First-principles data

Calculations on the (110) surface plane of Ag3NiHf2 (P4mm) (film 9.7 angstroms in thickness) with LDA yield a vacuum work function of 4.68 eV.
Calculations on a neutral Al-on-Zn antisite in Ca4ZnAl (P4/mmm) (24-atom cell) with r²SCAN yield an avg. 1NN radial relaxation around the defect (+ outward, − inward) of 0.018 Å and a maximum displacement of a host atom from its unrelaxed position of 0.018 Å.
With r²SCAN, we obtain for Br_S (site 2 of 3) in V5S8 (C2/m) (1 out of 16) a substitutional energy of -0.21 eV.
Calculations on the (010) surface plane of SnCu2S3 (Fdd2) (film 5.7 angstroms in thickness) with r²SCAN yield a surface energy γ of 0.50 J/m².
Calculations on N_S (site 2 of 4) in MnSb2S4 (P-1) (1 out of 16) with HSE (remark: not the ground state) yield a net spin magnetic moment per cell of 19 Bohr magnetons and a largest local magnetic moment (spin contribution) of 4.477 Bohr magnetons.
With r²SCAN+D3(BJ)-ATM, we obtain for Be_Se in beta-InSe (P63/mmc) (1 out of 16) (remark: doubtful: it includes the strain energy of another functional's geometry) a substitutional energy of 4.34 eV.
Calculations on Sc_Lu in zircon-type VLuO4 (I41/amd) (1 out of 8) with r²SCAN+D3(BJ)-ATM yield a substitutional energy of 0.73 eV.
With TM, we obtain for the (100) surface plane of ZnSr2NAs (P21/m) (film 13.0 angstroms in thickness) an electron affinity of 1.71 eV.